Computed values

Compound  Space group  Method  Energy of formation [eV per atom]
trigonal NiRe2O8  P-3m1  r²SCAN+U  -1.78
tetragonal ordered Cd0.5Zn0.5SnSb2  P-42c  r²SCAN+rVV10  -0.06